DFT results

Task: estimate the TASK result for an N vacancy near the interface of Si3N4 on the polar faces of Al0.25Ga0.75N (3.7 Å into the amorphous Si3N4 from interface 2, the N face, (000-1), of Al0.25Ga0.75N against Si3N4, at a site bonded to 3 Si) (remark: one site in one model; includes a wider rearrangement of the stack; the carrier is trapped on other atoms nearby; the defect moves or rebonds away from this site; not converged with the cell's size; the same calculation in HSE06 missed its lab check).
Answer: +3/0 trap level above the Al0.25Ga0.75N valence band edge 1.21 eV